Formula; Space group; Method; Formation energy [eV per atom]
Hf2TaMoC4; No. 194; r²SCAN; -0.8